Calculated properties

crystal & symmetry & method & remark & energy relative to the P63/mmc structure [meV/atom] \\
\hline
BN & Fmm2, No. 42 & GFN1-xTB (tight binding) & - & -0.01 \\
intermetallic Ti3Al & Pmmn, No. 59 & TM & doubtful: it includes the strain energy of another functional's geometry & 13.87 \\